First-principles data

zinc-blende ZnO, N substitutional on O (N_O), doped with 3.7% nitrogen by DFT (PBEsol) → net spin magnetization integrated over the cell 1 Bohr magnetons, max. atomic spin moment ms 0.270 Bohr magnetons
rock-salt gadolinium antimonide, neutral vacancy on the Sb sublattice (V_Sb), 32 atoms/cell by DFT (PBEsol) (remark: doubtful) → net spin magnetization integrated over the cell 112.6 Bohr magnetons